First-principles data

| Formula | Symmetry | Method | Remark | Result |
|---|---|---|---|---|
| CaTb2S4 | I-42d | HSE06 | 4f levels left out | calculated Eg (direct) 3.06 eV |
| SmWN3 | Pna21 | HSE06 | 4f levels left out | calculated Eg (direct) 1.95 eV |
| HfRe2N6 | C2/c | HSE06 | - | calculated Eg (direct) 2.08 eV; calculated band gap including spin-orbit coupling 1.83 eV |
| RbMgAs | P4/nmm | HSE06 | - | calculated Eg (direct) 1.95 eV; calculated band gap including spin-orbit coupling 1.77 eV |